DFT results

Task: estimate the DFT-r2SCAN result for Au3Pd4Mg2 (C2/m).
Answer: reflectivity at 450 nm 53 %, reflectivity at 550 nm 57 %, reflectivity at 633 nm 61 % and reflectivity at 650 nm 61 %

Q: What does DFT-r2SCAN give for PuTl2Rb3O6 (C2/m)?
A: The average electron effective mass is 6.90 m_e.

Task: estimate the DFT-r2SCAN result for Sc4CBiSb (Cmcm).
Answer: EFG V_zz (Sb) -5.51 ×10²¹ V/m², antimony electric field gradient (EFG) asymmetry parameter 0.07, magnitude of e²qQ/h at the Sb site 72.4 MHz and highest zero-field quadrupole resonance frequency of the Sb nuclei 21.7 MHz

Q: What does r2SCAN+U give for PuNiCs2O6 (C2/m)?
A: The formation energy is -1.91 eV per atom.